First-principles data

- reaction Ir(hfac)(CO)2* + H* → Ir(CO)2* + Hhfac* on Ir(111), Hhfac: hexafluoroacetylacetone (enol), hfac: hexafluoroacetylacetonate: rev-vdW-DF2 (remark: the saddle is only one stage's, and another may be higher; DFT didn't follow the whole path) Ir-O distance in the transition state (breaking bond) 2.23 Å, O-H distance in the transition state (forming bond) 1.45 Å, magnitude of the transition state's imaginary frequency (rigid slab) 858 cm-1, net Bader charge on the adsorbate in the transition state -0.58 e, zero-point correction to the forward barrier -0.06 eV
- the reaction Ir(acac)3* → Ir(acac)2* + acac* on Si-terminated IrSi(011) (axes b < a < c), acac: acetylacetonate: rev-vdW-DF2 (remark: DFT didn't follow the whole path) Ir-O distance in the transition state (breaking bond) 2.07 Å, magnitude of the transition state's imaginary frequency (rigid slab) 76 cm-1, net Bader charge on the adsorbate in the transition state -1.04 e, zero-point correction to the forward barrier -0.06 eV